{"compound": "strained Si:Ga ([Ga] = 5×10¹⁶ cm⁻³, ε = +0.27%)", "method": "effective-mass theory with HSE06 parameters and dopant level", "binding energy [meV]": 47.0, "rms radius [nm]": 2.38}